* CuNi [C2/m, #12], (100) surface plane, thickness t = 12.1 Å: PET-OMat-S (machine-learned potential) surface energy 1.76 J/m2
* orthorhombic sodium tetrafluoroborate, (001) surface plane, thickness t = 3.4 Å: DFT-PBE (remark: doubtful: it includes the strain energy of another functional's geometry) surface energy 0.10 J/m2
* PdPtSi2 [Pmc21, #26], (010) surface plane, thickness t = 17.8 Å: r²SCAN+SOC (remark: doubtful: it includes the strain energy of another functional's geometry) surface energy 2.10 J/m2
* L12 Ni3Pt, (111) surface plane, thickness t = 10.6 Å: PET-OMat-S (machine-learned potential) surface energy 1.83 J/m2
* Al4GeO8 [C2/m], (001) surface, 15.2 Å film: rigid-ion Morse (force field) surface energy 2.41 J/m2
* Co4HfZrSi4 [C2/m], (010) surface, 7.4 Å film: WC (remark: doubtful: it includes the strain energy of another functional's geometry) surface energy 2.96 J/m2
* GeTiO4 [P-421m, #113], (100) surface plane, thickness t = 4.6 Å: rigid-ion Morse (force field) surface energy 1.91 J/m2
* D03 NiFe3, (110) surface plane, thickness t = 7.9 Å: EAM (force field) surface energy 1.56 J/m2
* ordered Mg0.5Cd0.5S0.5Se0.5 [P3m1, #156], (11-20) surface plane, thickness t = 8.3 Å: revPBE (remark: doubtful: it includes the strain energy of another functional's geometry) surface energy 0.28 J/m2
* antifluorite potassium selenide, (111) surface plane, thickness t = 12.9 Å: DFT-PBE (remark: doubtful: it includes the strain energy of another functional's geometry) surface energy 0.12 J/m2
* cupric oxide [P42/mmc, #131], (101) surface plane, thickness t = 5.1 Å: DFT-r2SCAN (remark: doubtful: it includes the strain energy of another functional's geometry) surface energy 0.72 J/m2
* AlScY2O6 [P-6m2, #187], (11-20) surface plane, thickness t = 5.3 Å: PET-OMat-S (machine-learned potential) surface energy 1.15 J/m2
* dimanganese antimonide [P4/nmm, #129], (100) surface plane, thickness t = 5.8 Å: DFT (LDA) (remark: not the ground state; doubtful: it includes the strain energy of another functional's geometry) surface energy 1.79 J/m2
* ZnTi2Si [Pmmm, #47], (110) surface plane, thickness t = 6.7 Å: DFT-PBEsol surface energy 1.89 J/m2
* ordered GaAs0.5Sb0.5 [P3m1, #156], (11-20) surface plane, thickness t = 6.3 Å: DFT-PBE surface energy 0.41 J/m2
* ordered Hg0.5Zn0.5F2 [Cmmm, #65], (100) surface plane, thickness t = 7.0 Å: PBEsol+D3(BJ) surface energy 0.64 J/m2
* ordered In0.2Ga0.8 [P4/nbm, #125], (100) surface plane, thickness t = 5.7 Å: DFT-PBEsol surface energy 0.70 J/m2
* ordered Mg0.5Zn0.5S0.25Te0.75 [Cm, #8], (010) surface plane, thickness t = 6.4 Å: DFT-PBEsol surface energy 0.34 J/m2
* WTa [Cmmm, #65], (010) surface plane, thickness t = 9.2 Å: DFT-PBE surface energy 2.70 J/m2
* ordered Ge0.5Si0.5O2 [I41md, #109], (110) surface plane, thickness t = 8.7 Å: DFT-PBE surface energy 0.81 J/m2
* α-quartz silica, (0001) surface plane, thickness t = 9.1 Å: DFT-PBE (remark: doubtful: it includes the strain energy of another functional's geometry) surface energy 2.23 J/m2; vs measured: SiO2 (quartz, P3121): mean surface energy = 0.78 J/m² (powder)
* CuAl2-type FeZr2, (101) surface plane, thickness t = 8.3 Å: SevenNet-0 (machine-learned potential) surface energy 1.65 J/m2
* Al2Si2O7 [C2/c], (001) surface, 8.8 Å film: rigid-ion Morse (force field) surface energy 2.38 J/m2
* MoWTa [Fmm2, #42], (010) surface plane, thickness t = 9.2 Å: DFT-PBE surface energy 2.81 J/m2